DFT results

W (#229), periodically ordered alloy containing 1 Cd_W per 16 W lattice sites, neutral W₁₅Cd supercell, space group Pm-3m by RPBE -> average lattice constant a (per host unit cell) 3.209 Å
Cu (#225), periodically ordered alloy containing 1 Pd_Cu per 16 Cu lattice sites, Cu₁₅Pd cell with Im-3m symmetry, no net charge by DFT (PBEsol) -> average lattice constant a (per host unit cell) 3.587 Å